Within HSE, Ba2SnTe3 (C2/c, no. 15) is found to have a Ba–neighbour distance averaged over the 6 closest atoms of 3.486 angstrom.

Pb_{Ga} in ordered In0.25Ga0.5Al0.25As (I-42m, no. 121) (1 out of 10) was studied in HSE, where its calculated largest energy gap near the Fermi level equals 0.861 eV and its calculated energy gap between occupied and unoccupied states equals 0.000 eV.